Simulation summary

formula  space group  case  method  result
hexagonal YFeNiPt3  P-6m2  -  r2SCAN  electronic DOS in a window of about ±0.4 eV centered on the Fermi energy 0.804 states/eV per atom; spin polarization near the Fermi level -21.42 %; highest spin magnetic moment among all atomic sites 3.182 Bohr magnetons
HfSSe  -  Cl_S center in a sheet, substitution level 1/12  PBE  electron work function 4.9 eV
cubic calcium chloride (CaCl2)  Fm-3m  V_Ca^0 center, cell size N_atoms = 24  BLYP  net spin magnetic moment per cell 0.019 Bohr magnetons; highest spin magnetic moment among all atomic sites 0.001 Bohr magnetons
Ni2Pt4Ge3  Amm2  -  PBE  volume 15 A^3/atom